crystal, case, functional, remark, result
the reaction Ru(cod)(CO)3* → Ru(cod)(CO)2* + CO* on Ru(0001), "cod: 1,5-cyclooctadiene", harmonic transition-state theory on rev-vdW-DF2, this method missed its lab check on barriers; a ligand is bound by another atom than usual; the saddle is mainly another motion than the bond's breaking, "log10(k1/s⁻¹), forward step, T = 200 °C 12.4; log10(k1/s⁻¹), forward step, T = 300 °C 12.5; log10(k1/s⁻¹), forward step, T = 400 °C 12.7"
reaction HI* + Cl* → HCl* + I* on W(110), -, harmonic transition-state theory on optB88-vdW//rev-vdW-DF2, the same calculation in rev-vdW-DF2 missed its lab check on barriers, "log10 of the site-normalized forward rate constant in s⁻¹ at unit coverages, 200 °C 10.8; log10 of the site-normalized forward rate constant in s⁻¹ at unit coverages, 300 °C 11.2; log10 of the site-normalized forward rate constant in s⁻¹ at unit coverages, 400 °C 11.4; log₁₀(k_−1/s⁻¹), reverse step, per site with θ = 1 for each reacting adsorbate, T = 300 °C 9.8"
reaction Al(C2H5)(Cp)* → Al(C2H5)* + (Cp)* on Al-terminated Al3Ti(110), -, harmonic transition-state theory on r²SCAN+rVV10//rev-vdW-DF2, the same calculation in rev-vdW-DF2 missed its lab check on barriers; the saddle has no imaginary mode on a rigid slab, "log10(k1/s⁻¹), forward step, T = 200 °C 10.2; log10(k1/s⁻¹), forward step, T = 300 °C 10.6; log10(k1/s⁻¹), forward step, T = 400 °C 10.9; log₁₀(k_−1/s⁻¹), reverse step, per site with θ = 1 for each reacting adsorbate, T = 300 °C 9.0"
cyclo[C(O)CCCHCHCHCHCH]* → CCCHCHCHCHCHCO* on Cu(111), -, harmonic transition-state theory on rev-vdW-DF2, "this method missed its lab check on barriers; a lower path, on which other bonds change too, may exist", "log10(k1/s⁻¹), forward step, T = 200 °C -3.0; log10(k1/s⁻¹), forward step, T = 300 °C -0.2; log10(k1/s⁻¹), forward step, T = 400 °C 1.8; lg(k_rev/s⁻¹) at 300 °C 1.8"
H loss from NH3* to give NH2* and H* on the Si-terminated (210) facet of TiSi (axis convention b < c < a), -, harmonic transition-state theory on RPBE//rev-vdW-DF2, -, "log10(k1/s⁻¹), forward step, T = 200 °C 0.3; log10(k1/s⁻¹), forward step, T = 300 °C 2.4; log10(k1/s⁻¹), forward step, T = 400 °C 4.0; log₁₀(k_−1/s⁻¹), reverse step, per site with θ = 1 for each reacting adsorbate, T = 300 °C 6.3; base-10 logarithm of the reactive sticking coefficient at 300 °C -6.9"
reaction Ti(CH3)2Cp2* + H* → Ti(CH3)Cp2* + CH4* on Si-terminated C54-TiSi2(111), -, harmonic transition-state theory on optB88-vdW//rev-vdW-DF2, the same calculation in rev-vdW-DF2 missed its lab check on barriers, "log10 of the site-normalized forward rate constant in s⁻¹ at unit coverages, 200 °C 1.7; log10 of the site-normalized forward rate constant in s⁻¹ at unit coverages, 300 °C 3.6; log10 of the site-normalized forward rate constant in s⁻¹ at unit coverages, 400 °C 5.0; log₁₀(k_−1/s⁻¹), reverse step, per site with θ = 1 for each reacting adsorbate, T = 300 °C -6.6"
SiF2I2* → SiFI2* + F* on the Si-terminated NiSi2(111) surface, -, harmonic transition-state theory on r²SCAN+rVV10//rev-vdW-DF2, "the same calculation in rev-vdW-DF2 missed its lab check on barriers; only an estimate, as no saddle converged", "log10(k1/s⁻¹), forward step, T = 200 °C 6.5; log10(k1/s⁻¹), forward step, T = 300 °C 7.6; log10(k1/s⁻¹), forward step, T = 400 °C 8.3; log₁₀(k_−1/s⁻¹), reverse step, per site with θ = 1 for each reacting adsorbate, T = 300 °C -1.1; base-10 logarithm of the reactive sticking coefficient at 300 °C -5.5"
CHCHCHCHC* dissociation into CHCHC* and C2H2* on Mo(321), -, harmonic transition-state theory on RPBE//rev-vdW-DF2, -, "log10(k1/s⁻¹), forward step, T = 200 °C 5.9; log10(k1/s⁻¹), forward step, T = 300 °C 7.2; log10(k1/s⁻¹), forward step, T = 400 °C 8.1; log₁₀(k_−1/s⁻¹), reverse step, per site with θ = 1 for each reacting adsorbate, T = 300 °C -1.1"
the reaction Ir(cyclo[CCH2CH2CHCHCH2CH2CH])* → Ir* + cyclo[CCH2CH2CHCHCH2CH2CH]* on Ir(111) precovered with 3.9 O per nm², 1.03 nm² cell, harmonic transition-state theory on optB88-vdW//rev-vdW-DF2, "the same calculation in rev-vdW-DF2 missed its lab check on clean surfaces' barriers; the saddle has no imaginary mode on a rigid slab; the layer rearranges into a higher form than its reference, and a lower one may exist; the barrier may be too low, as DFT didn't follow the whole path; DFT didn't follow the whole path", "log10(k1/s⁻¹), forward step, T = 200 °C -6.9; log10(k1/s⁻¹), forward step, T = 300 °C -3.4; log10(k1/s⁻¹), forward step, T = 400 °C -0.9; log₁₀(k_−1/s⁻¹), reverse step, per site with θ = 1 for each reacting adsorbate, T = 300 °C 2.5"
the reaction cyclo[CCH(O)CHCHCH]* → CCHCHCHCHO* on Rh(211), -, harmonic transition-state theory on r²SCAN+rVV10//rev-vdW-DF2, the same calculation in rev-vdW-DF2 missed its lab check on barriers; the slab's lower magnetic state isn't used, "log10(k1/s⁻¹), forward step, T = 200 °C 5.4; log10(k1/s⁻¹), forward step, T = 300 °C 6.9; log10(k1/s⁻¹), forward step, T = 400 °C 8.0; lg(k_rev/s⁻¹) at 300 °C -2.9"
the reaction NiCp(NO)* → Ni(Cp)* + NO* on Ni-terminated δ-Ni2Si(100) (axes b < a < c), -, harmonic transition-state theory on rev-vdW-DF2, this method missed its lab check on barriers, "log10(k1/s⁻¹), forward step, T = 200 °C 7.7; log10(k1/s⁻¹), forward step, T = 300 °C 8.8; log10(k1/s⁻¹), forward step, T = 400 °C 9.5; log₁₀(k_−1/s⁻¹), reverse step, per site with θ = 1 for each reacting adsorbate, T = 300 °C 7.7; base-10 logarithm of the reactive sticking coefficient at 300 °C 0.0"
the reaction HCOOH* → HCO* + OH* on Co(0001), -, harmonic transition-state theory on r²SCAN+rVV10//rev-vdW-DF2, "the same calculation in rev-vdW-DF2 missed its lab check on barriers; the barrier may be far too high, as the path may not begin at the reactant's lowest pose", "log10(k1/s⁻¹), forward step, T = 200 °C 4.6; log10(k1/s⁻¹), forward step, T = 300 °C 5.9; log10(k1/s⁻¹), forward step, T = 400 °C 6.8; log₁₀(k_−1/s⁻¹), reverse step, per site with θ = 1 for each reacting adsorbate, T = 300 °C 0.9; base-10 logarithm of the reactive sticking coefficient at 300 °C -3.8"
SiHCH3(a) → CH3(a) + SiH(a) on the (110) face of CsCl-prototype RuSi terminated by both Ru and Si, -, harmonic transition-state theory on optB88-vdW//rev-vdW-DF2, the same calculation in rev-vdW-DF2 missed its lab check on barriers, "log10(k1/s⁻¹), forward step, T = 200 °C 1.8; log10(k1/s⁻¹), forward step, T = 300 °C 3.6; log10(k1/s⁻¹), forward step, T = 400 °C 5.0; log₁₀(k_−1/s⁻¹), reverse step, per site with θ = 1 for each reacting adsorbate, T = 300 °C 10.2"
fragmentation of adsorbed Al(CH3)2 into Al(CH3) and CH3 adspecies on Al-terminated RuAl(100), -, harmonic transition-state theory on rev-vdW-DF2, this method missed its lab check on barriers, "log10(k1/s⁻¹), forward step, T = 200 °C 6.4; log10(k1/s⁻¹), forward step, T = 300 °C 7.4; log10(k1/s⁻¹), forward step, T = 400 °C 8.2; log₁₀(k_−1/s⁻¹), reverse step, per site with θ = 1 for each reacting adsorbate, T = 300 °C 9.8"
the reaction CH3CH2OH* → CH3CH2O* + H* on Ni(111), -, harmonic transition-state theory on rev-vdW-DF2, this method missed its lab check on barriers, "log10(k1/s⁻¹), forward step, T = 200 °C 5.8; log10(k1/s⁻¹), forward step, T = 300 °C 7.0; log10(k1/s⁻¹), forward step, T = 400 °C 7.9; log₁₀(k_−1/s⁻¹), reverse step, per site with θ = 1 for each reacting adsorbate, T = 300 °C 1.6; base-10 logarithm of the reactive sticking coefficient at 300 °C -3.9"
the reaction Al(CH3)2Br* → Al(CH3)Br* + CH3* on Al-terminated Al3Ta(110), -, harmonic transition-state theory on r²SCAN+rVV10//rev-vdW-DF2, the same calculation in rev-vdW-DF2 missed its lab check on barriers; no saddle was found on the path, "log10(k1/s⁻¹), forward step, T = 200 °C 10.6; log10(k1/s⁻¹), forward step, T = 300 °C 11.4; log10(k1/s⁻¹), forward step, T = 400 °C 12.0; log₁₀(k_−1/s⁻¹), reverse step, per site with θ = 1 for each reacting adsorbate, T = 300 °C 13.1; base-10 logarithm of the reactive sticking coefficient at 300 °C 0.0"
elementary step MoF6(ads) + H(ads) → MoF5(ads) + HF(ads) on tetragonal MoSi2(112) with Si termination, -, harmonic transition-state theory on optB88-vdW//rev-vdW-DF2, "the same calculation in rev-vdW-DF2 missed its lab check on barriers; a much lower path may exist; only an estimate, as no saddle converged; further bonds break past the saddle", "log10 of the site-normalized forward rate constant in s⁻¹ at unit coverages, 200 °C -11.7; log10 of the site-normalized forward rate constant in s⁻¹ at unit coverages, 300 °C -7.2; log10 of the site-normalized forward rate constant in s⁻¹ at unit coverages, 400 °C -4.0; log₁₀(k_−1/s⁻¹), reverse step, per site with θ = 1 for each reacting adsorbate, T = 300 °C 0.7"
elementary step NiCl2* → NiCl* + Cl* at the Ni/Si-terminated (111) surface of NiSi, -, harmonic transition-state theory on r²SCAN+rVV10//rev-vdW-DF2, the same calculation in rev-vdW-DF2 missed its lab check on barriers; it probably has a faster way to split, "log10(k1/s⁻¹), forward step, T = 200 °C 9.9; log10(k1/s⁻¹), forward step, T = 300 °C 10.4; log10(k1/s⁻¹), forward step, T = 400 °C 10.7; log₁₀(k_−1/s⁻¹), reverse step, per site with θ = 1 for each reacting adsorbate, T = 300 °C 3.5; base-10 logarithm of the reactive sticking coefficient at 300 °C 0.0"
MoOCl4* + H* → MoOCl3* + HCl* on Si-terminated Mo3Si(110), -, harmonic transition-state theory on RPBE//rev-vdW-DF2, "the saddle is only one stage's, and another may be higher; DFT didn't follow the whole path", "log10 of the site-normalized forward rate constant in s⁻¹ at unit coverages, 200 °C 6.0; log10 of the site-normalized forward rate constant in s⁻¹ at unit coverages, 300 °C 7.5; log10 of the site-normalized forward rate constant in s⁻¹ at unit coverages, 400 °C 8.5; log₁₀(k_−1/s⁻¹), reverse step, per site with θ = 1 for each reacting adsorbate, T = 300 °C 10.7"
the reaction Ti(N(CH3)2)2(NH3)* → Ti(N(CH3)2)2* + NH3* on N/Ti-terminated TiN(100), -, harmonic transition-state theory on rev-vdW-DF2, this method missed its lab check on barriers, "log10(k1/s⁻¹), forward step, T = 200 °C 7.0; log10(k1/s⁻¹), forward step, T = 300 °C 8.0; log10(k1/s⁻¹), forward step, T = 400 °C 8.7; log₁₀(k_−1/s⁻¹), reverse step, per site with θ = 1 for each reacting adsorbate, T = 300 °C 7.4"
the reaction SiClI* → SiI* + Cl* on Si-terminated tetragonal WSi2(112), -, harmonic transition-state theory on RPBE//rev-vdW-DF2, -, "log10(k1/s⁻¹), forward step, T = 200 °C 9.3; log10(k1/s⁻¹), forward step, T = 300 °C 9.8; log10(k1/s⁻¹), forward step, T = 400 °C 10.2; log₁₀(k_−1/s⁻¹), reverse step, per site with θ = 1 for each reacting adsorbate, T = 300 °C 5.8"
the reaction Ta(CH3O)2* + H* → Ta(CH3O)* + CH3OH* on Si-terminated TaSi2(10-12), -, harmonic transition-state theory on rev-vdW-DF2, "this method missed its lab check on barriers; a lower path, on which other bonds change too, may exist", "log10 of the site-normalized forward rate constant in s⁻¹ at unit coverages, 200 °C -4.2; log10 of the site-normalized forward rate constant in s⁻¹ at unit coverages, 300 °C -1.1; log10 of the site-normalized forward rate constant in s⁻¹ at unit coverages, 400 °C 1.1; log₁₀(k_−1/s⁻¹), reverse step, per site with θ = 1 for each reacting adsorbate, T = 300 °C 7.9"
elementary step CH2C* → CHC* + H* at the Co/Si-terminated (110) surface of CoSi2, -, harmonic transition-state theory on rev-vdW-DF2, this method missed its lab check on barriers, "log10(k1/s⁻¹), forward step, T = 200 °C 2.1; log10(k1/s⁻¹), forward step, T = 300 °C 4.0; log10(k1/s⁻¹), forward step, T = 400 °C 5.4; log₁₀(k_−1/s⁻¹), reverse step, per site with θ = 1 for each reacting adsorbate, T = 300 °C 6.4"
dissociation of Al(N(CH3)2)3F* into Al(N(CH3)2)2F* and N(CH3)2* on Al/Ir-terminated IrAl(110), -, harmonic transition-state theory on rev-vdW-DF2, this method missed its lab check on barriers, "log10(k1/s⁻¹), forward step, T = 200 °C 9.1; log10(k1/s⁻¹), forward step, T = 300 °C 9.8; log10(k1/s⁻¹), forward step, T = 400 °C 10.2; log₁₀(k_−1/s⁻¹), reverse step, per site with θ = 1 for each reacting adsorbate, T = 300 °C 4.0"
"C2H5* → CH3* + CH2* on Si-terminated RhSi(011) (MnP-type, b < a < c)", -, harmonic transition-state theory on optB88-vdW//rev-vdW-DF2, the same calculation in rev-vdW-DF2 missed its lab check on barriers, "log10(k1/s⁻¹), forward step, T = 200 °C -10.9; log10(k1/s⁻¹), forward step, T = 300 °C -6.7; log10(k1/s⁻¹), forward step, T = 400 °C -3.8; log₁₀(k_−1/s⁻¹), reverse step, per site with θ = 1 for each reacting adsorbate, T = 300 °C -4.7"
the reaction Sc(CH3)I2* + H* → ScI2* + CH4* on Al/Sc-terminated Al3Sc(111), -, harmonic transition-state theory on RPBE//rev-vdW-DF2, "the saddle is only one stage's, and another may be higher; DFT didn't follow the whole path", "log10 of the site-normalized forward rate constant in s⁻¹ at unit coverages, 200 °C 4.9; log10 of the site-normalized forward rate constant in s⁻¹ at unit coverages, 300 °C 6.3; log10 of the site-normalized forward rate constant in s⁻¹ at unit coverages, 400 °C 7.4; log₁₀(k_−1/s⁻¹), reverse step, per site with θ = 1 for each reacting adsorbate, T = 300 °C 4.1"
the reaction COH* → OH* + C* on Al/Rh-terminated RhAl(110), -, harmonic transition-state theory on r²SCAN+rVV10//rev-vdW-DF2, the same calculation in rev-vdW-DF2 missed its lab check on barriers, "log10(k1/s⁻¹), forward step, T = 200 °C 1.7; log10(k1/s⁻¹), forward step, T = 300 °C 3.7; log10(k1/s⁻¹), forward step, T = 400 °C 5.0; log₁₀(k_−1/s⁻¹), reverse step, per site with θ = 1 for each reacting adsorbate, T = 300 °C 5.4"
C2H2* → 2 CH* on Si-terminated Mo5Si3(110), -, harmonic transition-state theory on rev-vdW-DF2, this method missed its lab check on barriers, "log10(k1/s⁻¹), forward step, T = 200 °C -2.8; log10(k1/s⁻¹), forward step, T = 300 °C 0.0; log10(k1/s⁻¹), forward step, T = 400 °C 2.0; log₁₀(k_−1/s⁻¹), reverse step, per site with θ = 1 for each reacting adsorbate, T = 300 °C -0.1; base-10 logarithm of the reactive sticking coefficient at 300 °C 0.0"